Compound  System  Method  Remark  Smallest-magnitude principal value of the ¹¹⁵In hyperfine tensor [MHz]  A(¹¹⁵In) principal value (second largest in magnitude) [MHz]  Largest-magnitude principal component of the indium-115 hyperfine interaction [MHz]
bixbyite In2O3  C_O, charge +3, spin 1/2, about C1 symmetry, nucleus: In with 5 O at 2.09 to 2.14 Å, 3.64 Å from the atom with the most spin  HSE  this charge is never the stable one; the isotropic part lacks core polarization  68.7  69.0  71.7